Calculated properties

compound, case, theory, remark, result
"freestanding ZrO2 membrane with (001) faces and 6 cation layers, derived from the monoclinic P21/c polymorph", "ε∥ = -1.5% (biaxial), no surface passivation", r²SCAN+rVV10, not checked against measurements, "distance between cation planes 1 and 2, counting inward from the surface (average of top and bottom faces) 2.689 angstrom; distance between cation planes 2 and 3, counting inward from the surface (average of top and bottom faces) 2.683 angstrom; distance between cation planes 3 and 4, counting inward from the surface (average of top and bottom faces) 2.678 angstrom"
Pca2_1 HfO2 (111) slab in vacuum (5 cation layers), "biaxially strained by +3%, bare surfaces, polar axis [001]", r²SCAN+rVV10, not checked against measurements, "d_1,2 (cation layers numbered from the P+ surface) 2.806 angstrom; d_2,3 (cation layers numbered from the P+ surface) 2.872 angstrom; d_3,4 (cation layers numbered from the P+ surface) 2.844 angstrom; d_4,5 (cation layers numbered from the P+ surface) 2.812 angstrom"
a free-standing (010) film of 8 cation layers cut from polar orthorhombic (Pca21) Hf0.5Zr0.5O2, "polar axis c, Hf and Zr in alternate planes, bare", r²SCAN+rVV10, not checked against measurements, "distance between cation planes 1 and 2, counting inward from the surface (average of top and bottom faces) 2.264 angstrom; distance between cation planes 2 and 3, counting inward from the surface (average of top and bottom faces) 2.701 angstrom; distance between cation planes 3 and 4, counting inward from the surface (average of top and bottom faces) 2.333 angstrom; distance between cation planes 4 and 5, counting inward from the surface (average of top and bottom faces) 2.697 angstrom"